Calculated properties

1. YLuAl2O6 in R3, no. 146: MACE-MPA-0 (machine-learned potential) softest optical mode frequency at q = 0 (negative if unstable) 83.84 cm-1
2. InSbSe4 in Cmmm, no. 65: PBE+D3(BJ) (remark: doubtful: it includes the strain energy of another functional's geometry) formation energy -0.03 eV per atom